DFT results

PBE run on IrPd2NiGe2 (P-4m2), (001) face, 12.7 Å film finished: work function = 4.60 eV
PBEsol run on PtNi2Al3 (Cmmm), (100) surface, 4.1 Å film finished: work function = 4.88 eV
LDA run on B2 HfRu (Pm-3m), (110) surface, 9.1 Å film finished: work function = 4.65 eV
LDA run on SnC (P3m1), (11-20) face, 7.2 Å film finished: work function = 4.54 eV
PBEsol run on L12 Pd3Sn (Pm-3m), (111) surface, 6.9 Å film finished: work function = 4.83 eV
PBEsol run on Ag2CuSn (P21/m), (010) surface, 6.8 Å film finished: work function = 4.56 eV
PBE run on Ni3In2Sb2 (C2/m), (001) face, 10.3 Å film finished: work function = 4.45 eV
LDA run on CaBGeP, (100) thin film, about 8 Å thick (on the ordered crystal's own axes), with Pb for the outermost Ge finished: work function = 3.85 eV
LDA run on cubic ZrN, (001) face, 15.9 Å film finished: work function = 2.73 eV [experimental value: ZrN (Fm-3m): work function 3.9 eV]
r2SCAN run on AuCu3-type YIn3, (111) face, 10.7 Å film finished: work function = 4.03 eV
PBE run on HfZrCN (R3m), (11-20) surface, 4.9 Å film finished: work function = 3.34 eV
LDA run on hexagonal close-packed Rh, (0001) face, 6.6 Å film finished: work function = 5.67 eV [experimental value: Rh (Fm-3m): work function 4.6 eV (photoelectric)]
PBEsol run on FeSb2, (010) thin film, about 13 Å thick, with As for the outermost Sb finished: work function = 4.63 eV
LDA run on PbSiGe2 (R3m), (11-20) face, 10.4 Å film finished: work function = 4.67 eV
PBE+D3 run on InGaSSe, point defect Cd_In in a sheet, 1 in 9 (remark: doubtful) finished: work function = 6.17 eV
PBE run on CrB-type YSi, (100) face, 6.4 Å film finished: work function = 3.72 eV
LDA run on VO2(R), (001) face, 5.4 Å film finished: work function = 5.34 eV [experimental value: VO2 (P21/c): work function 4.81 eV]
WC run on rocksalt NiH, (001) face, 5.6 Å film finished: work function = 4.92 eV
LDA run on CoNiSi4 (R-3m), (11-20) face, 7.6 Å film finished: work function = 5.13 eV
LDA run on TiSnSe4 (P2/m), 2D form, 2 layers finished: work function = 5.90 eV
PBE run on SnBiSbTe4, point defect V_Sb^{0} in a sheet, 28-atom cell (remark: doubtful) finished: work function = 5.08 eV
PBEsol run on HfNiSi4 (R-3m), (11-20) face, 7.3 Å film finished: work function = 4.57 eV
PBE run on NiCu (P-6m2), (11-20) face, 4.9 Å film finished: work function = 4.50 eV
PBEsol run on IrCu5Al4 (C2/m), (010) face, 6.0 Å film finished: work function = 4.73 eV
AM05 run on CsVAs2Te7 (C2), (100) face, 10.6 Å film finished: work function = 4.22 eV
LDA run on CoAl (R-3m), (11-20) surface, 6.8 Å film finished: work function = 4.32 eV
PBE run on CePtSi2 (Cmcm), (001) face, 4.2 Å film finished: work function = 4.10 eV
PBE run on full-Heusler FeCo2Ge, (110) face, 6.1 Å film finished: work function = 4.75 eV
WC run on YGa2, (11-20) thin film, about 13 Å thick, with Si for the outermost Ga finished: work function = 4.10 eV
PBEsol run on SrNi2Ge2 (I4/mmm), (101) surface, 7.7 Å film finished: work function = 4.32 eV
PBEsol run on CeFeSi (P4/nmm), (100) surface, 8.0 Å film finished: work function = 3.31 eV
PBE run on NbMnN (I41md), (110) surface, 4.5 Å film finished: work function = 3.47 eV